r2SCAN gives LiBaIn in No. 139 a mean Bader charge (Li) of 0.84 e, a mean Bader charge (Ba) of 1.11 e and a mean Bader charge (In) of -1.96 e.
r2SCAN+U gives LiCaCoF6 in No. 15 a mean Bader charge (Li) of 0.92 e, a mean Bader charge (Ca) of 1.72 e, a mean Bader charge (Co) of 2.00 e and a mean Bader charge (F) of -0.77 e.
r2SCAN predicts that CaNiIn4 in Cmcm has a mean Bader charge (Ca) of 1.36 e, a mean Bader charge (Ni) of -0.69 e and a mean Bader charge (In) of -0.17 e.
r2SCAN predicts that La4PtAl12 in No. 229 has a mean Bader charge (La) of 1.06 e, a mean Bader charge (Pt) of -3.25 e and a mean Bader charge (Al) of -0.08 e.
r2SCAN predicts that YNiCu3 in No. 63 has a mean Bader charge (Y) of 1.67 e, a mean Bader charge (Ni) of -0.41 e and a mean Bader charge (Cu) of -0.42 e.
r2SCAN+rVV10 predicts that TlBiIn2I6 in R3 has a mean Bader charge (Tl) of 0.60 e, a mean Bader charge (Bi) of 1.20 e, a mean Bader charge (In) of 0.66 e and a mean Bader charge (I) of -0.52 e.
r2SCAN gives Nb9W in No. 11 a mean Bader charge (Nb) of 0.10 e and a mean Bader charge (W) of -0.91 e.
r2SCAN gives Mn6Fe2Co in No. 11 a mean Bader charge (Mn) of 0.16 e, a mean Bader charge (Fe) of -0.19 e and a mean Bader charge (Co) of -0.57 e.
r2SCAN gives Ca2YPt4Ge3 in No. 115 a mean Bader charge (Ca) of 1.45 e, a mean Bader charge (Y) of 1.65 e, a mean Bader charge (Pt) of -1.20 e and a mean Bader charge (Ge) of 0.08 e.
r2SCAN gives SrYNi2Ge4 in Amm2 a mean Bader charge (Sr) of 1.34 e, a mean Bader charge (Y) of 1.72 e, a mean Bader charge (Ni) of -0.51 e and a mean Bader charge (Ge) of -0.51 e.
r2SCAN predicts that Ba2Pd3PtSn4 in P-4m2 has a mean Bader charge (Ba) of 1.30 e, a mean Bader charge (Pd) of -0.82 e, a mean Bader charge (Pt) of -1.10 e and a mean Bader charge (Sn) of 0.24 e.
r2SCAN gives WFe2Ir in P4/mmm a mean Bader charge (W) of 0.68 e, a mean Bader charge (Fe) of 0.25 e and a mean Bader charge (Ir) of -1.19 e.